compound, symmetry, case, method, remark, result
rhombohedral Li1 Lu1 Te2, R-3m, "(11-20) face, 18.9 Å film", DFT-PBEsol, -, calculated VBM–CBM gap 0.88 eV
orthorhombic Au1 Cs1 Se3 U1, Cmcm, -, DFT (r2SCAN), -, maximum site-projected spin moment 2.127 μ_B
Cu5Zn2Al, I4/mmm, -, DFT-PBEsol, without LO-TO splitting, highest Γ-point phonon frequency 301 cm⁻¹
Pt2NiZn, I4/mmm, "(100) surface, 3.9 Å film", DFT (r2SCAN), -, density of states within about 0.2 eV of the Fermi energy 0.809 states/eV per atom; spin polarisation of the electronic states near the Fermi level -51.73 %; maximum site-projected spin moment 1.000 μ_B
stannite-type Cu2ZnGeSe4, -, "Te substituting for Cu (Te_Cu), 1 in 10", r2SCAN+rVV10, -, ΔE_sub 2.68 eV
monoclinic Fe1 Pd6 Zn5, C2/m, "neutral Pd-on-Zn antisite defect (Pd_Zn) (next to 2 Fe, 8 Pd and 2 Zn), 24-atom cell", DFT-PBEsol, -, average outward displacement of the defect's nearest neighbors 0.016 angstrom; maximum host-atom displacement 0.139 angstrom
MgAl2Se4, I-4, "neutral Se interstitial, 56-atom cell, from the pure elements", DFT (r2SCAN), -, E_form 1.80 eV
tetragonal Ir2 Mg1 O6, P4_2/mnm, "neutral missing Ir atom (v_Ir), 36-atom cell, from the pure elements", DFT-PBEsol, -, E_form 5.42 eV